At the r²SCAN on r²SCAN+rVV10 geometries level, a C atom (in C2H3O2; bonded to 3 H and C) of reacted acetic acid (split into C2H3O2 (on Zr) and H (on O)) on hydroxylated monoclinic ZrO2(001), with 7.5 bridging OH per nm² (coverage 0.93 per nm²) (remark: other products may be lower) shows a net Bader charge of the carbon atom in the ground state of -0.04 e, a Bader charge on C in the core-hole state, including the charge of the hole of -1.10 e and a Bader electrons gained by the adsorbate upon core-hole creation (overestimates the charge transfer) of 0.12.